Simulation summary

Calculations on oxygen vacancy with incorporated nitrogen near the interface between amorphous HfO2 and the amorphous In2O3 beneath it (d_int = 5.4 Å (in a-HfO2, from interface #1)) with TASK (remark: one site in one model; a metastable level in HSE06; the same calculation in HSE06 missed its lab check) yield a (0/-1) charge transition level above the VBM of amorphous In2O3 of 0.75 eV.